Al with K in solid solution (400 K)
functional: DFT (r2SCAN)
GB segregation free energy: -1.83 eV
segregation energy at the most favourable site: -2.53 eV
volume change per solute atom: 22.2 Å^3

radium (110) (Im-3m)/tungsten (110) (Im-3m) interface, lattice match 2
functional: r²SCAN+rVV10
interfacial work of separation: 1.71 J/m²
shortest film–substrate distance: 3.12 Å
work function of Ra minus that of W: -2.61 eV

tin tungstate (010) (Pnna) deposited on thallium fluoroberyllate (100) (Pnma)
functional: r²SCAN+rVV10 with HSE06 band edges
hole barrier from SnWO4 into Tl2BeF4: 1.38 eV
electron barrier from Tl2BeF4 into SnWO4: -1.91 eV

tetragonal HfCuGe2 in P4/nmm, No. 129
functional: DFT (r2SCAN)
atomic volume: 16.1 Å³/atom

actinium oxychloride (001) (P4/nmm) deposited on cadmium tin phosphide (100) (I-42d)
functional: r²SCAN+rVV10 with HSE06 band edges
hole barrier from AcOCl into CdSnP2: -2.18 eV
electron barrier from CdSnP2 into AcOCl: 2.31 eV

Ta3AlC2 in P63/mmc, partner: Ru(0001)
functional: DFT (PBEsol)
work of adhesion to Ru(0001) (PBEsol): 5.49 J/m²
PBEsol wetting ratio with Ru(0001): 0.92

molybdenum (100) (Im-3m)/Sr4As2O (001) (I4/mmm) interface, lattice match 2
functional: r²SCAN+rVV10
remark: this method failed a lab check: work of separation
interfacial work of separation: 1.56 J/m²

titanium aluminide (101) (P4/mmm)/Y6WO12 (10-11) (R-3) interface
functional: r²SCAN+rVV10
remark: this method failed a lab check: work of separation
interfacial work of separation: 2.33 J/m²